{"formula": "SrTa2O6", "sg": "P4/mmm", "case": "+2% biaxial strain in the (001) plane", "xc": "PBEsol", "strong-absorption onset (α = 10 μm⁻¹) [eV]": 3.260, "R(589 nm) [%]": 18.34, "589 nm refractive index": 2.498, "k at 589 nm": 0.000, "193 nm refractive index": 0.889, "k at 193 nm": 1.107}
{"formula": "monoclinic LaAlSe₂", "sg": "Cm, No. 8", "case": "at 1.5 GPa", "xc": "evGW0@r2SCAN", "strong-absorption onset (α = 10 μm⁻¹) [eV]": 2.535, "R(589 nm) [%]": 32.13, "589 nm refractive index": 3.616, "k at 589 nm": 0.071, "193 nm refractive index": 2.699, "k at 193 nm": 2.079}
{"formula": "hexagonal Mg₂In₂O₅", "sg": "P6₃/mmc, No. 194", "xc": "PBEsol", "strong-absorption onset (α = 10 μm⁻¹) [eV]": 2.950, "R(589 nm) [%]": 14.96, "589 nm refractive index": 2.245, "k at 589 nm": 0.171, "193 nm refractive index": 1.975, "k at 193 nm": 0.820}
{"formula": "monoclinic CdHfSi₂O₇", "sg": "C2, No. 5", "xc": "optB86b-vdW", "strong-absorption onset (α = 10 μm⁻¹) [eV]": 5.055, "R(589 nm) [%]": 9.752, "589 nm refractive index": 1.908, "k at 589 nm": 0.000, "193 nm refractive index": 2.247, "k at 193 nm": 0.798}